In₂Se₂S (I4₁md) | r2SCAN+rVV10 | pressure coefficient of the highest-frequency mode 1.2 cm-1/GPa | mode Grüneisen parameter γ of the highest optical phonon 0.07 | γ_min for phonon modes with ω ≥ 50 cm-1 -0.4 | bulk modulus (K) 20 GPa